Simulation summary

When the (11-20) surface of 9R-ZnS (R3m) (5.8 Å film) is calculated with HSE, the computed direct band gap is 3.815 eV. In the lab, bulk ZnS (sphalerite, F-43m) shows a band gap of 3.6 eV (at Γ).
When ferroelectric LiTaO3 (R3c) is calculated with HSE06@PBE, the computed direct band gap is 5.596 eV. As measured, it has a smallest direct gap of 4.9 eV (298 K).
We ran PW91 on a (110)-oriented cubic GaN surface (thickness t = 6.4 Å) (remark: doubtful: it includes the strain energy of another functional's geometry) and found that its γ_surf is 1.83 J/m².
We ran PET-MAD-S 1.6 (machine-learned potential) on the Ge_P defect (site 1 of 5) in trigonal Ga6P5As (P3m1, #156) (on 1 of 15 sublattice sites) and found that its energy of substitution is 1.64 eV.
When P substituting for Si (site 1 of 5) in SnSi5C6 (Pm) (1 in 10) is calculated with GGA-PBEsol, the a-axis lattice constant is 5.473 Å, the b lattice parameter is 3.147 Å, the c is 7.720 Å, the average nearest-neighbor distance at the 4-coordinate dopant site is 1.849 Å and the relative variation of the volume per atom is -0.938 %.
When a (11-20)-oriented rhombohedral CoPd surface (R-3m, #166) (thickness t = 5.3 Å) is calculated with GGA-PBEsol, the total magnetic moment per atom is 1.14 μB per atom.
We ran revPBE on Ni (Fm-3m) and found that its total magnetic moment per atom is 0.65 μB per atom. In experiments on it, the saturation moment per atom is 0.6 μB (bulk value).
We ran PBE+D3(BJ) on monoclinic ZrSnSe4 (P2/m, #10) and found that its volume per atom is 25.2 Å^3/atom.